Simulation summary

r²SCAN gives Ca2Ir2In3 (C2/m) a number of electrons in occupied 5d states per Ir atom of 8.4, a centroid of the occupied Ir 5d PDOS (EF = 0) of -2.10 eV, a number of electrons in occupied 5s states per In atom of 1.2, a centroid of the occupied In 5s PDOS (EF = 0) of -5.87 eV, a number of electrons in occupied 5p states per In atom of 2.3 and a centroid of the occupied In 5p PDOS (EF = 0) of -2.97 eV.

r²SCAN predicts that Ba4Au3Sn (Pmm2) has a number of electrons in occupied 5p states per Sn atom of 3.9 and a centroid of the occupied Sn 5p PDOS (EF = 0) of -1.33 eV.

r2SCAN+rVV10 gives C12H12F4I2N2 (P-1) a number of electrons in occupied 5p states per I atom of 4.8, an I 5p-band center vs. VBM (occupied states) of -2.09 eV, a number of electrons in occupied 2p states per F atom of 5.2 and a F 2p-band center vs. VBM (occupied states) of -6.86 eV.

r²SCAN predicts that zirconium digermanide (Fddd) has a number of electrons in occupied 4d states per Zr atom of 3.2, a centroid of the occupied Zr 4d PDOS (EF = 0) of -2.13 eV, a number of electrons in occupied 4s states per Ge atom of 1.4, a centroid of the occupied Ge 4s PDOS (EF = 0) of -8.29 eV, a number of electrons in occupied 4p states per Ge atom of 2.7 and a centroid of the occupied Ge 4p PDOS (EF = 0) of -3.09 eV.

r²SCAN gives Nb2VW8 (C2/m) a number of electrons in occupied 4d states per Nb atom of 4.3, a centroid of the occupied Nb 4d PDOS (EF = 0) of -2.35 eV, a number of electrons in occupied 3d states per V atom of 3.9, a centroid of the occupied V 3d PDOS (EF = 0) of -1.78 eV, a number of electrons in occupied 5d states per W atom of 4.9 and a centroid of the occupied W 5d PDOS (EF = 0) of -2.68 eV.

r²SCAN predicts that Zr2Ir2In (P4/mbm) has a number of electrons in occupied 4d states per Zr atom of 3.0, a centroid of the occupied Zr 4d PDOS (EF = 0) of -2.74 eV, a number of electrons in occupied 5d states per Ir atom of 8.0, a centroid of the occupied Ir 5d PDOS (EF = 0) of -2.86 eV, a number of electrons in occupied 5s states per In atom of 1.2 and a centroid of the occupied In 5s PDOS (EF = 0) of -6.09 eV.

r2SCAN+rVV10 gives C8H8CdN6S2 (P21/c) a number of electrons in occupied 4d states per Cd atom of 10, a Cd 4d-band center vs. VBM (occupied states) of -6.74 eV, a number of electrons in occupied 2p states per C atom of 2.6, a C 2p-band center vs. VBM (occupied states) of -4.67 eV, a number of electrons in occupied 2p states per N atom of 3.7 and a N 2p-band center vs. VBM (occupied states) of -4.42 eV.

r2SCAN+rVV10 predicts that MgF2·2H2O (C2/m) has a number of electrons in occupied 2p states per O atom of 5.1, an O 2p-band center vs. VBM (occupied states) of -3.19 eV, a number of electrons in occupied 1s states per H atom of 0.3, a H 1s-band center vs. VBM (occupied states) of -6.35 eV, a number of electrons in occupied 2p states per F atom of 5.8 and a F 2p-band center vs. VBM (occupied states) of -2.51 eV.